We ran DFT-r2SCAN on Ga-site Ni (Ni(Ga)) in α-gallium sesquioxide and found that its d_min(Ni–O), q = +1 is 1.90 Å, its Ni displacement from the ideal lattice site, charge state +1 is 0.17 Å, its d_min(Ni–O), q = 0 is 1.92 Å, its Ni displacement from the ideal lattice site, charge state 0 is 0.11 Å, its d_min(Ni–O), q = -1 is 2.00 Å and its Ni displacement from the ideal lattice site, charge state -1 is 0.03 Å.

We ran DD-RSH-CAM on a Ni interstitial (Ni(i)) in alpha-aluminum(III) oxide and found that its d_min(Ni–O), q = +4 is 1.80 Å, its d_min(Ni–O), q = +3 is 1.82 Å, its d_min(Ni–O), q = +2 is 1.96 Å, its d_min(Ni–O), q = +1 is 2.00 Å and its d_min(Ni–O), q = -2 is 1.96 Å.

When Zr-site Ni (Ni(Zr)) in t-zirconium(IV) oxide is calculated with DFT-HSE06, the d_min(Ni–O), q = -1 is 1.91 Å, the Ni displacement from the ideal lattice site, charge state -1 is 0.00 Å, the d_min(Ni–O), q = -2 is 2.02 Å, the Ni displacement from the ideal lattice site, charge state -2 is 0.27 Å, the d_min(Ni–O), q = -3 is 1.95 Å and the Ni displacement from the ideal lattice site, charge state -3 is 1.10 Å.

When Ni on Ti's site in rutile TiO2 [P42/mnm] is calculated with DD-RSH-CAM (remark: this charge state isn't settled), the d_min(Ni–O), q = 0 is 1.90 Å, the Ni displacement from the ideal lattice site, charge state 0 is 0.14 Å, the d_min(Ni–O), q = -2 is 2.06 Å, the Ni displacement from the ideal lattice site, charge state -2 is 0.00 Å, the d_min(Ni–O), q = -4 is 2.05 Å and the Ni displacement from the ideal lattice site, charge state -4 is 0.01 Å.

When Ba-site Ni (Ni(Ba)) in tetragonal perovskite barium metatitanate is calculated with DFT-HSE06 (remark: the perfect host is probably unstable at 0 K), the d_min(Ni–O), q = +1 is 1.79 Å, the Ni displacement from the ideal lattice site, charge state +1 is 1.49 Å, the d_min(Ni–O), q = 0 is 1.95 Å, the Ni displacement from the ideal lattice site, charge state 0 is 1.27 Å, the d_min(Ni–O), q = -1 is 2.04 Å and the Ni displacement from the ideal lattice site, charge state -1 is 1.49 Å.